Computed values

At the DFT (r2SCAN) level, an In atom (bonded to 5 O at 2.06 to 2.20 Å) in non-crystalline InGaZnO4 (non-defective cell, melt-quench realization 5) (remark: such values missed their lab check, which had only other elements; a learned potential made the glass; the sign means little, as η is near 1) shows a quadrupole coupling constant C_Q of ¹¹⁵In of -75 MHz and a η_Q of 1.
According to DFT (r2SCAN), an In atom (neighbours O at 2.10, 2.11, 2.13, 2.15 and 2.26 Å; nearest metal Ga at 3.10 Å; 2.26 Å from the defect) at an O vacancy (charge +2; the missing O was bonded to 4 In; nearest metals In at 2.3 Å, In at 2.3 Å, In at 2.6 Å, In at 2.6 Å and In at 3.3 Å) in amorphous phase of In-Ga-Zn-O with 4:2:3 cation stoichiometry (remark: such values missed their lab check, which had only other elements; a learned potential made the glass) has a quadrupole coupling constant C_Q of ¹¹⁵In of -232 MHz and a η_Q of 0.23.